DFT results

orthorhombic InLaPo₂ (space group Amm2)
functional: HSE06 hybrid DFT
theoretical largest spacing between adjacent energy levels near the Fermi level: 0.356 eV
theoretical E_LUMO − E_HOMO: 0.356 eV

tetragonal AlAgAu₂(110) slab (space group P4/mmm), 8.7 Å thick film
functional: HSE06 hybrid DFT
WF: 4.57 eV

Mg3Zn3S4Se2 (space group Cm), Al substituting for Zn (site 1 of 3), 16.7% Al
functional: r2SCAN meta-GGA
unit cell dimension a: 14.54 Å
b lattice parameter: 4.082 Å
unit-cell edge length c: 9.370 Å
average nearest-neighbor distance at the 4-coordinate dopant site: 2.347 Å
relative change in volume per atom: 0.911 %

tetragonal Sc₂Ba₃O₇ (space group I4/mmm)
functional: SCAN+rVV10
density of electronic states g(E) within roughly 0.4 eV on either side of the Fermi level: 0.947 states/eV per atom

monoclinic Mg₅CaSe₆ (space group C2/m)
functional: PET-MAD-S 1.6 (machine-learned potential)
formation energy: -1.60 eV/atom

BaPd4Ge4 (space group I4/m), (001) surface, 7.2 Å film
functional: HSE06 hybrid DFT
remark: doubtful: it includes the strain energy of another functional's geometry
surface energy: 0.75 J/m^2

hexagonal Ga₄Zr₅ (space group P6₃/mcm), tantalum incorporated on the zirconium sublattice (Ta_Zr) (14-fold site), site fraction 1/20
functional: r²SCAN-L
density of electronic states g(E) within roughly 0.4 eV on either side of the Fermi level: 0.885 states/eV per atom

tetragonal SnGa₄Zn₃Ca₂ (space group P4̄m2), neutral zinc vacancy defect (Vac_Zn) (8-fold site), 30-site supercell
functional: HSE06 hybrid DFT
density of electronic states g(E) within roughly 0.4 eV on either side of the Fermi level: 0.219 states/eV per atom

LaPdAgAl2 (space group Cmme), Pb substituting for Al (5-fold site), 1 in 12
functional: r2SCAN meta-GGA
density of electronic states g(E) within roughly 0.4 eV on either side of the Fermi level: 0.592 states/eV per atom

SnSi3CGe3 (space group Amm2), (010) surface, 16.5 Å film
functional: r2SCAN meta-GGA
WF: 4.71 eV

Ti2CoNiSi2 (space group Pmc21), neutral Ni vacancy, 24-atom cell, from the pure elements
functional: PET-OMat-S (machine-learned potential)
energy of formation: 2.28 eV

orthorhombic Ga₂IrLa₅(100) slab (space group Pbam), 7.9 Å thick film
functional: HSE06 hybrid DFT
theoretical band gap: 0.00 eV